Calculations on ordered HfTa0.5Nb0.5Ge (Immm, No. 71) with DFT-HSE06 yield a volume of 18.2 Å³ per atom.

Calculations on Ba2Cd3Ag (R-3m, No. 166) with rev-vdW-DF2 yield a volume of 29.8 Å³ per atom.